r²SCAN gives La₃Th₄Ga₃ (P-1, #2) a ρ of 8.68 g/cm3, a ΔE vs. competing phases of 29 meV/atom, an atomisation energy per atom of 4.79 eV per atom and a DOS at the Fermi level of 0.91 per eV per atom.
r2SCAN+rVV10 gives ScSbN (Pmma) a ρ of 5.57 g/cm3, a ΔE vs. competing phases of 49 meV/atom, an atomisation energy per atom of 5.39 eV per atom and a DOS at the Fermi level of 0.07 per eV per atom.
r2SCAN+rVV10 gives Cu₂Hg₂O₅ (P4₂/m, #84) a ρ of 8.99 g/cm3, a ΔE vs. competing phases of 151 meV/atom, an atomisation energy per atom of 3.10 eV per atom and a DOS at the Fermi level of 0.18 per eV per atom.
r²SCAN predicts that NiPd₆In (Fm-3m, #225) has a ρ of 11.16 g/cm3, a ΔE vs. competing phases of 63 meV/atom, an atomisation energy per atom of 4.16 eV per atom and a DOS at the Fermi level of 0.92 per eV per atom.
r2SCAN+rVV10 predicts that CuTi₂SbO₆ (P-1, #2) has a ρ of 5.49 g/cm3, a ΔE vs. competing phases of 99 meV/atom, an atomisation energy per atom of 5.79 eV per atom and a DOS at the Fermi level of 0.05 per eV per atom.
r2SCAN+rVV10 gives InHfSbS₅ (Pnma, #62) a ρ of 5.02 g/cm3, a ΔE vs. competing phases of 66 meV/atom and an atomisation energy per atom of 4.40 eV per atom.
r2SCAN+rVV10 gives CaSc₂SiSe₆ (P-1, #2) a ρ of 3.98 g/cm3 and an atomisation energy per atom of 4.77 eV per atom.
r²SCAN gives AlSi₆ (Pmm2, #25) a ρ of 2.35 g/cm3, a ΔE vs. competing phases of 25 meV/atom, an atomisation energy per atom of 4.49 eV per atom and a DOS at the Fermi level of 0.07 per eV per atom.
r2SCAN+rVV10 gives LaCuSb₂O₅ (Pc, #7) a ρ of 6.36 g/cm3 and an atomisation energy per atom of 5.01 eV per atom.
r2SCAN+rVV10 gives orthorhombic ZnSnN₂ (Pna2₁, #33) a ρ of 6.59 g/cm3, a ΔE vs. competing phases of -107 meV/atom and an atomisation energy per atom of 3.84 eV per atom.
r²SCAN gives MnAuSi₂ (P4/mmm, #123) a ρ of 9.64 g/cm3, a ΔE vs. competing phases of 86 meV/atom, an atomisation energy per atom of 4.11 eV per atom and a DOS at the Fermi level of 0.22 per eV per atom.
r²SCAN predicts that MgRu (P2₁, #4) has a ρ of 6.52 g/cm3, a ΔE vs. competing phases of 49 meV/atom, an atomisation energy per atom of 4.07 eV per atom and a DOS at the Fermi level of 0.53 per eV per atom.
r²SCAN predicts that HfFeCu₂ (P1, #1) has a ρ of 10.90 g/cm3, a ΔE vs. competing phases of 19 meV/atom, an atomisation energy per atom of 4.88 eV per atom and a DOS at the Fermi level of 0.52 per eV per atom.
r²SCAN gives Hf₃TiN₅ (C2/m, #12) a ρ of 10.63 g/cm3, a ΔE vs. competing phases of 20 meV/atom, an atomisation energy per atom of 7.17 eV per atom and a DOS at the Fermi level of 0.13 per eV per atom.
r²SCAN gives cubic MoC a ρ of 8.65 g/cm3, an atomisation energy per atom of 6.46 eV per atom and a DOS at the Fermi level of 0.583 per eV per atom. When it is measured, the density is 9.15 g/cm³ (fcc).
r2SCAN+rVV10 gives BeCN₂ (I-42d, #122) a ρ of 2.18 g/cm3, a ΔE vs. competing phases of 76 meV/atom and an atomisation energy per atom of 5.86 eV per atom.
r²SCAN gives Fe₃Ga₃Ge₄ (Im-3m, #229) a ρ of 7.27 g/cm3, a ΔE vs. competing phases of 145 meV/atom, an atomisation energy per atom of 3.73 eV per atom and a DOS at the Fermi level of 0.23 per eV per atom.
r²SCAN gives Zn2PN3 (Cc) a ρ of 5.41 g/cm3, a ΔE vs. competing phases of 15 meV/atom and an atomisation energy per atom of 3.98 eV per atom.
r²SCAN predicts that Ba₃YInSb₄ (P-43n, #218) has a ρ of 5.33 g/cm3, a ΔE vs. competing phases of 99 meV/atom and an atomisation energy per atom of 3.62 eV per atom.
r2SCAN+rVV10 gives Zr₂PtSb₄ (P2₁/m, #11) a ρ of 8.72 g/cm3, a ΔE vs. competing phases of 218 meV/atom, an atomisation energy per atom of 4.72 eV per atom and a DOS at the Fermi level of 0.48 per eV per atom.
r2SCAN+U predicts that Fe₂OF₄ (Amm2, #38) has a ρ of 3.61 g/cm3 and a ΔE vs. competing phases of 65 meV/atom.
r²SCAN gives Fe₃Co₅NiGe₃ (P3m1, #156) a ρ of 8.74 g/cm3, a ΔE vs. competing phases of 43 meV/atom, an atomisation energy per atom of 4.67 eV per atom and a DOS at the Fermi level of 0.50 per eV per atom.
r2SCAN+rVV10 gives Ga₂Ge₃Bi₅ (P1, #1) a ρ of 8.04 g/cm3, a ΔE vs. competing phases of 57 meV/atom and an atomisation energy per atom of 3.04 eV per atom.
r²SCAN predicts that Mn2Ge (P4/nmm) has a ρ of 6.86 g/cm3, an atomisation energy per atom of 3.63 eV per atom and a DOS at the Fermi level of 0.431 per eV per atom.